First-principles data

Crystal; Space group; Theory; Computed energy gap [eV]
RbLaSiS₄; Pnma, no. 62; G0W0 with spin-orbit coupling; 4.52
calcium metasilicate (CaSiO₃); P2₁/c, no. 14; DD-r2SCANH; 8.76